Computed values

Within DFT (r2SCAN), Ni2PtGa3 in No. 65 is found to have a net spin moment of 0.00 Bohr magnetons per atom.

Within r2SCANh, Ti4Sn15IrO39F in No. 1 is found to have a net spin moment of 0.00 Bohr magnetons per atom.